monoclinic Al₆Cu₂Rh (C2/m) (-2% uniaxial strain along [100]) was studied in PET-OMat-S (machine-learned potential), where its volume equals 16.4 Å³/atom. W (Im-3m) was studied in LAK, where its density of states within about 0.2 eV of the Fermi level equals 0.328 states/eV per atom, its mean Fermi velocity equals 8.419 10⁵ m/s, its shear modulus (Hill average) equals 156.0 GPa, its Young's modulus (Hill average) equals 399.5 GPa, its elastic constant C11 equals 526.3 GPa and its elastic constant C12 equals 192.2 GPa. In experiments on it, the shear modulus is 150 GPa, the Young's modulus is 411 GPa (fiber), the C11 is 501 GPa (bcc, single crystal, 298 K) and the C12 is 203 GPa (cubic, single crystal, 298 K).